When HCOOH* → HCO* + OH* on rhodium(211) with a preadsorbed acac layer of 1.7 acac per nm² (1.78 nm² cell, acac: acetylacetonate) is calculated with rev-vdW-DF2, the C-O distance in the transition state (breaking bond) is 1.97 Å, the magnitude of the transition state's imaginary frequency (rigid slab) is 272 cm-1, the net Bader charge on the adsorbate in the transition state is -0.59 e and the zero-point correction to the forward barrier is -0.07 eV.
When the aqueous cleavage of the Si-O bond of Si(OSiH3)2(OH)-OSiH3 (a cluster model of SiO2) by H3PO4 with H3O⁺ (3 further explicit waters, etchant at 1 mol/L, its parts already together, associative path) is calculated with r2SCAN-D4/SMD//B3LYP-D4 (remark: this method missed its lab check), the Gibbs energy of the product complex relative to the separated reactants (25 °C) is 39.8 kJ/mol.
We ran r2SCAN ΔSCF on r2SCAN+rVV10 geometries on a C atom (bonded to 2 H and 2 C; one of 2 alike) of intact adsorbed BuNH2 on amorphous HfO2 with 6.7 OH groups/nm² (areal coverage of 0.84 per square nanometer) (remark: not checked against measurements; one small patch, and a learned potential made the glass) and found that its core-level C 1s binding-energy shift (relative to C bonded to 2 H and 2 C in gaseous BuNH2, a mean over 2 such atoms) is -0.84 eV, its initial-state part of the C 1s shift (relative to C bonded to 2 H and 2 C in gaseous BuNH2, a mean over 2 such atoms) is 0.25 eV and its final-state (screening) part of the C 1s shift (relative to C bonded to 2 H and 2 C in gaseous BuNH2, a mean over 2 such atoms) is -1.09 eV.
When the F-43m CdTe host with arsenic incorporated at 1.56% of the tellurium lattice positions (2.3×10²⁰ cm⁻³) (without spin-orbit coupling, r2SCAN+rVV10 cell size and shape kept as before doping, periodically spaced neutral dopants) is calculated with r²SCAN (remark: the same calculation in HSE06 missed its lab check), the computed change in the band gap on doping (between the host-like band edges) is -0.043 eV.
When the band of the C-N stretch of NH bonded to C and Si (mixed with the rock of CH3 bonded to C; Si-N stretch of NH bonded to C and Si; one mode per cell) at the reacting site before the step O-SiH2(NHtBu)* + H2O → O-SiH2(OH)* + tBuNH2 (earlier: SiH2(NHtBu)2 binds at O-H and loses NHtBu as tBuNH2) on amorphous InGaZnO4 with 6.9 OH/nm² (computational cell 1.2 nm² in area) is calculated with r2SCAN+rVV10 (remark: not checked against measurements; one small patch, and a learned potential made the glass), the infrared intensity (per cell, field normal to the surface) is 7.7 km/mol.
We ran HSE06 on r2SCAN geometries on an In atom (bonded to 5 O; 3.55 Å from the defect) at an O vacancy with one H 3.9 Å away (charge -1; as H on metal; the missing O was bonded to 1 In, 2 Ga and 1 Zn; the metals nearest to the vacant site are Ga at 1.8 Å, In at 2.0 Å, In at 2.2 Å, Zn at 2.5 Å and In at 3.2 Å) in amorphous phase of In-Ga-Zn-O with 1:2:1 cation stoichiometry (remark: such values missed their lab check, which had only other elements; a learned potential made the glass; the structure isn't a minimum in HSE06; metals trap two of the electrons, and in HSE06 such forms are almost never as stable as charge +1) and found that its quadrupole coupling C_Q of ¹¹⁵In is 330 MHz.
When tetragonal Hf0.5Zr0.5O2:Ba,Nb (P42/nmc, 6.25% Ba and 12.5% Nb relative to all cations) (fully relaxed, single Hf13Zr13Nb4Ba2O64 SQS) is calculated with HSE06 on r2SCAN+rVV10 geometries (remark: not checked against measurements; the tetragonal cell is distorted, and is tetragonal only on average), the highest filled level relative to the polar Pca21 phase's (aligned at the anions) is -0.30 eV and the lowest empty level relative to the polar Pca21 phase's (aligned at the anions) is 0.17 eV.
We ran r²SCAN on a single Ta impurity atom in fluorosilicate glass (FSG) (SiOF) with 7% F (net charge 0, mean of per-cell minimum-energy sites) (remark: the glass is a bond-switching model) and found that its Bader charge of Ta is 1.85 e and its net spin moment is 1 μB.
We ran r2SCAN-D4/SMD//B3LYP-D4 on aqueous-phase Si–N bond cleavage by H2O in the silicon nitride model cluster SiF3-NHSiF3 (in neat water with 3 additional explicit waters, associative route) (remark: this method missed its lab check; ωB97M-V's Si-N barriers are far below those from measured etch rates) and found that its Gibbs energy barrier at 25 °C (largest rise from the reactants or any minimum reached first) is 29.3 kJ/mol and its log10 of the Eyring rate per bond in s⁻¹ (25 °C, in pure water) is 7.7.
We ran r²SCAN on InAlP2 (space group P-4m2) in which C replaces 6.25% of the In atoms (6.8×10²⁰ cm⁻³) (long-range-ordered alloy, q = 0 dopant with periodic images, r2SCAN lattice of the undoped host, site point group m, no SOC) (remark: not checked against measurements; another form is close in energy, and other methods may prefer it) and found that its computed mean energy of the majority-spin C p level in the gap (above the valence band edge) is 0.36 eV, its computed bottom of the majority-spin C p level in the gap (above the valence band edge) is 0.30 eV, its computed top of the majority-spin C p level in the gap (above the valence band edge) is 0.41 eV, its filling of the majority-spin C p level in the gap is 100 % and its share on C of the majority-spin C p level in the gap is 30 %.
When the etch step (*C)2CH2 + H(g) → (*C)CH3 + *C• (H• breaking the C-C back bond; once the site has reacted with 1 H2) on diamond(111) with a full monolayer of H on the top C atoms, one each (periodic surface cell, 0.88 nm² in area) is calculated with r2SCAN+rVV10 (remark: its electronic state is in doubt), the length of the new C-H bond in the product is 1.09 Å.
When the recoil ejection of TiO from the surface of initially bare TiN(100), with N replaced by 2 O at 11.2 per nm² (outward-normal kick to the whole TiO group incl. shared ligands, 4 Ti-O and 2 O-Ti bonds to the surface, Ti 0.44 Å below the highest atom, 0.71 nm² cell, 0 K, single trajectory at 11.08 eV recoil) is calculated with r2SCAN molecular dynamics, the rise of the TiO (at 9.19 fs) is 0.52 Å, the rise of the TiO (at 19.46 fs) is 1.05 Å, the rise of the TiO (at 30.88 fs) is 1.56 Å, the rise of the TiO (at 44.63 fs) is 2.07 Å, the rise of the TiO (at 61.09 fs) is 2.55 Å and the rise of the TiO (at 83.55 fs) is 3.05 Å.
We ran r2SCAN on HSE06 geometries on a native O interstitial neighboring substitutional Ga on the In site (O_i–Ga_In) in bixbyite In2O3 in Ia-3 (charge +1, spin 1/2, on the In site with 6 O at a mean 2.19 Å, about C1 symmetry, nucleus: O with 1 Ga at 1.96 Å and 3 In at 2.18 to 2.29 Å, 2.57 Å from the atom with the most spin) and found that its net spin on the atom (in its Voronoi cell) is 0.038 electrons.
We ran r2SCAN ΔSCF on r2SCAN+rVV10 geometries on a surface O atom (bonded to H and 2 Al, and to Al of the adsorbate; 0.1 Å above the adsorbate-free surface's top heavy atom) beside the adsorbed product of the step O-AlMe(OiPr)* + H2O → O-Al(OH)(OiPr)* + CH4 (earlier: AlMe2(OiPr) monomer binds at O-H and loses Me as CH4) on hydroxylated alpha-phase Al2O3 (0001) with 15.3 × 10¹⁴ bridging OH groups per cm² (areal coverage of 0.73 per square nanometer) (remark: its lab check passed, but had no case like this; the product may have lower forms) and found that its core-level O 1s binding energy (from the vacuum level of the adsorbate-free surface, calibrated to one measured line) is 536.82 eV, its core-level O 1s binding-energy shift (relative to the substrate's own line) is 2.58 eV, its initial-state part of the O 1s shift (relative to the substrate's own line) is 1.85 eV and its final-state (screening) part of the O 1s shift (relative to the substrate's own line) is 0.73 eV.
We ran r2SCAN-D4//ωB97X-D3(BJ) on the reactant complex of the gas-phase oxygen transfer Ru(CH2CHCHCH2)(CO)2 + N2O → RuO(CH2CHCHCH2)(CO)2 + N2 (singlet) (remark: not checked against measurements) and found that its enthalpy at 298 K relative to the separated reactants is -26.5 kJ/mol.
When the reactant complex of the gas-phase oxidative addition Rh(EtCp)(CO) + H2S → RhH(EtCp)(SH)(CO) (singlet spin state) is calculated with ωB97X-D3(BJ), the entropy at 298 K and 1 bar relative to the separated reactants is -154.9 J/(mol K) and the total Hirshfeld charge on the first reactant's atoms is -0.16 e.
We ran r2SCAN ΔSCF on r2SCAN+rVV10 geometries on an F atom (bonded to Ti; accepting an H bond from O; one of 4 alike) of intact adsorbed TiF4 on (0001) face of low quartz (α-SiO2), terminated by geminal silanols at 9.7 per nm² (areal coverage of 0.70 per square nanometer) (remark: not checked against measurements) and found that its core-level F 1s binding-energy shift (relative to F bonded to Ti in gaseous TiF4) is -2.56 eV, its initial-state part of the F 1s shift (relative to F bonded to Ti in gaseous TiF4) is -1.58 eV and its final-state (screening) part of the F 1s shift (relative to F bonded to Ti in gaseous TiF4) is -0.98 eV.
We ran HSE on Sc on Mo's site in 2H-MoTe2 in P63/mmc (remark: a charge may not be stable; not checked against measurements) and found that its lowest stable charge is -3 e.
When gaseous TiCl3I (name: trichloroiodotitanium) is calculated with binary-encounter-Bethe (BEB) theory on G0W0 levels//ωB97X-D3(BJ) (remark: not checked against measurements), the electron-impact ionization rate coefficient (Maxwellian electrons, kT = 2 eV) is 4.6e-16 m³/s, the electron-impact ionization rate coefficient (Maxwellian electrons, kT = 3 eV) is 4.2e-15 m³/s, the electron-impact ionization rate coefficient (Maxwellian electrons, kT = 5 eV) is 2.8e-14 m³/s and the electron-impact ionization rate coefficient (Maxwellian electrons, kT = 10 eV) is 1.4e-13 m³/s.
We ran HSE06 band edges on the r2SCAN+rVV10 line-up on a ferroelectric orthorhombic (Pca2_1) Hf0.5Zr0.5O2 (001) film sandwiched between short-circuited LaO-terminated LaNiO3(001) electrodes (8 cation planes thick, ordered alloy, cubic perovskite LaNiO3 strained to fit the film, abrupt single-domain model, polarization counted from cubic fluorite) (remark: this method missed its lab check; the electrode is strained by up to 6.2%; an electrode reconstructed) and found that its electron barrier (interface that the polarization points away from) is 3.37 eV, its electron barrier (interface that the polarization points toward) is 3.00 eV, its hole barrier (interface that the polarization points away from) is 2.36 eV and its hole barrier (interface that the polarization points toward) is 2.73 eV.
When an O atom (of a hydroxyl; neighbours In at 2.23 Å (which has 6 O), In at 2.26 Å (5 O), In at 2.28 Å (5 O); H at 0.984 Å; 0.98 Å from the defect) at interstitial H (charge +1; as a hydroxyl; nearest metals In at 2.4 Å, In at 2.6 Å, Zn at 2.8 Å, In at 2.8 Å and In at 2.8 Å) in amorphous oxide of In and Zn in the atomic ratio 5:1 is calculated with LAK ΔSCF on r2SCAN geometries (remark: a learned potential made the glass; without the cell's charged background, about 0.2 eV higher per unit of positive charge), the core-level O 1s binding-energy shift (relative to its element's mean in the defect-free film) is 2.10 eV.
We ran r2SCAN molecular dynamics on the recoil ejection of WCl from the surface of clean W(110) + 7.1 Cl/nm² (WCl with its shared ligands kicked outward normal to the surface, its W bonded to 10 surface W and 1 surface Cl atoms, its Cl atoms making 2 bonds to surface W, W 1.93 Å under the uppermost atom, 0.85 nm², 0 K, one run at 12.68 eV recoil) and found that its kinetic energy of the WCl along the normal (at 16.15 fs) is 11.25 eV, its kinetic energy of the WCl along the normal (at 33.79 fs) is 8.59 eV, its kinetic energy of the WCl along the normal (at 53.72 fs) is 6.47 eV, its kinetic energy of the WCl along the normal (at 76.16 fs) is 4.84 eV, its kinetic energy of the WCl along the normal (at 101.92 fs) is 3.29 eV and its kinetic energy of the WCl along the normal (at 136.14 fs) is 1.91 eV.
When a Zn atom (bonded to 4 O; 3.42 Å from the defect) at an O vacancy (charge +2; the missing O was bonded to 2 In, 1 Ga and 1 Zn; nearest metals In at 1.9 Å, Ga at 2.0 Å, In at 2.6 Å, In at 2.9 Å and Zn at 3.2 Å) in amorphous phase of In-Ga-Zn-O with 3:1:2 cation stoichiometry is calculated with HSE06 on r2SCAN geometries (remark: such values missed their lab check; a learned potential made the glass; includes a lasting rearrangement of the glass; the sign means little, as η is near 1), the quadrupole coupling C_Q of ⁶⁷Zn is 5.2 MHz.
We ran r²SCAN on the (001) surface of TiO2 in I41/amd (anatase structure, 19.2 Å slab, relaxed in the 1×1 cell, cut between atomic planes 1.58 Å apart, with O outermost on both sides, for the O atom 0.93 Å below the outermost atom) and found that its outward displacement from the bulk site is -0.02 Å, its lateral displacement from the bulk site is 0.18 Å, its Bader charge is -1.19 e and its shortest O-Ti distance is 1.938 Å.